Compound; Symmetry; System; Functional; Remark; Result
ScZr4N5(1 1 0) surface; I4/m, no. 87; 20.3 Å thick film; r2SCAN; -; density of electronic states g(E) within roughly 0.2 eV on either side of the Fermi level 0.279 states/eV per atom
Y3Sc7(0 1 0) surface; C2/m, no. 12; 4.7 Å thick film; HISS; doubtful: it includes the strain energy of another functional's geometry; surface energy γ 1.0 J m⁻²
Ta2SnSe4(1 0 0) surface; Imm2, no. 44; 3.4 Å thick film; PBEsol; -; electron work function 4.5 eV
Ba3Cu2Fe2O5Se2; I4/mmm, no. 139; -; AM05; not the ground state; "density of electronic states g(E) within roughly 0.4 eV on either side of the Fermi level 0.397 states/eV per atom; electron spin polarization in an energy window around EF -22.55 %; maximum local spin moment 3.259 μ_B"
Ca2RuAgO6; R3; neutral Ag vacancy, 40-atom cell; HSE06; doubtful: the cell isn't fully relaxed; "calculated largest Eg near the Fermi energy 1.187 eV; calculated E_LUMO − E_HOMO 1.187 eV; net spin magnetization integrated over the cell 3 μ_B; maximum local spin moment 1.541 μ_B"
KAs2; C2/m; -; PBEsol; -; "harmonic average of the effective mass of holes over crystal directions 0.454 m_0; modulus of rigidity (Hill average) 11.42 GPa; Young's modulus E in the Hill approximation 29.49 GPa; Poisson's ratio (Hill) 0.291; longitudinal sound velocity vl (polycrystalline) 3.251 km/s"
V6SnGe; Pm-3, no. 200; -; r2SCAN; -; density of electronic states g(E) within roughly 0.4 eV on either side of the Fermi level 1.250 states/eV per atom
Y3CuGeS7; P6_3, no. 173; P_S center (site 3 of 3), substitution level 1/14; r2SCAN; -; "net spin magnetization integrated over the cell 1 μ_B; maximum local spin moment 0.256 μ_B"
BaSn2O3; C2/c; (110) surface, 5.0 Å film; HISS+SOC; doubtful: it includes the strain energy of another functional's geometry; surface energy γ 0.2 J m⁻²
MgYPd2; P4/mmm; Ag substituting for Mg, 1 in 8; HSE06; doubtful: it includes the strain energy of another functional's geometry; energy of substitution 0.8 eV
SrNiCuSi; R3m; -; PBEsol; -; Debye temperature from elastic wave velocities 330.4 K
MgV2O4; I4_1/amd, no. 141; Bi_Mg center, substitution level 1/4; r2SCAN+D3(BJ); not the ground state; energy of substitution 5.5 eV
Sr3Ca2Al5Sn; P-6m2; Cd substituting for Ca, 16.7% Cd; MS1; -; density of electronic states g(E) within roughly 0.4 eV on either side of the Fermi level 0.419 states/eV per atom
HfTiInAl; P4mm, no. 99; Ti_Hf× center, 32-atom simulation cell; OFR2; -; density of electronic states g(E) within roughly 0.4 eV on either side of the Fermi level 0.751 states/eV per atom
Hf2Ni3Cu4; C2/m, no. 12; Zr_Hf center, substitution level 1/8; r2SCAN; -; "a 4.740 Å; length of lattice vector b 8.171 Å; cell length c 6.291 Å; average distance from the dopant site to its 15 nearest neighbors 2.833 Å; per-atom volume change ΔV/V0 0.210 %"
ditungsten boride(1 0 1) surface; I4/mcm, no. 140; 3.6 Å thick film; PBEsol; -; surface energy γ 3.6 J m⁻²
Mg3Y4Bi; R-3m, no. 166; -; HSE12s; -; calculated electronic band gap 0.0 eV
FeNiAl2; P4/mmm, no. 123; Au_Ni center, substitution level 1/8; r2SCAN; -; energy of substitution 0.8 eV
Sc8Sn2SeS5; Immm, no. 71; -; PET-MAD-S 1.6 (machine-learned potential); -; B0 79 GPa
iridium monoboride; P4/nmm, no. 129; -; r2SCAN; -; "a 2.861 Å; cell length c 5.219 Å; crystallographic density Dx 15.78 g/cm³; ⟨dNN⟩ 2.074 Å; shortest interatomic distance 2.023 Å"
RuRhPtAl3; Amm2, no. 38; -; LDA; doubtful: it includes the strain energy of another functional's geometry; ΔEf -1.0 eV atom⁻¹
Zr6C2N; P4_2/mnm, no. 136; -; PBEsol; -; volume per atom 16 Å^3/atom
NiWO4; C2/m; Ga substituting for Ni (site 2 of 2), 1 in 4; PBEsol; -; "net spin magnetization integrated over the cell 5 μ_B; maximum local spin moment 1.417 μ_B"
ScPdNi4; F-43m, no. 216; -; r2SCAN; -; density of electronic states g(E) within roughly 0.4 eV on either side of the Fermi level 1.172 states/eV per atom
NaAg2Cl3; I4/mmm, no. 139; -; PBEsol; -; "C13 33.88 GPa; C33 72.15 GPa; C44 8.65 GPa; Poisson's ratio (Hill) 0.383; longitudinal sound velocity vl (polycrystalline) 3.602 km/s; polycrystalline transverse sound velocity 1.568 km/s"
Mg4La2IrRh; Amm2; (010) surface, 8.3 Å film; r2SCAN+SOC; doubtful: it includes the strain energy of another functional's geometry; surface energy γ 1.0 J m⁻²
BaNiSn2; R-3m; -; r2SCAN; -; "density of electronic states g(E) within roughly 0.2 eV on either side of the Fermi level 0.412 states/eV per atom; average band velocity magnitude at EF 5.978 10⁵ m/s"
PtCoNi2Ge4; Pm, no. 6; -; r2SCAN; -; "crystallographic density Dx 9.855 g/cm³; ⟨dNN⟩ 2.351 Å; a 5.355 Å; length of lattice vector b 3.500 Å; cell length c 5.951 Å; ∠(a, c) of the conventional cell 90.30 °"
fluorite-type PtAl2; Fm-3m; Si substituting for Pt, 1 in 8; r2SCAN; -; density of electronic states g(E) within roughly 0.4 eV on either side of the Fermi level 0.317 states/eV per atom
Co2PtNi2; -; thin film exposing the (001) face, ~8 Å slab cut parallel to the {110} planes of the tetragonal parent structure; HSE06; -; electron work function 3.9 eV
molybdenum phosphide; P3m1, no. 156; Ca_Mo center, substitution level 1/18; PBEsol; -; density of electronic states g(E) within roughly 0.4 eV on either side of the Fermi level 0.412 states/eV per atom
HfMoO4; I4_1/amd, no. 141; -; r2SCAN+D3(BJ)-ATM; -; calculated electronic band gap 1.8 eV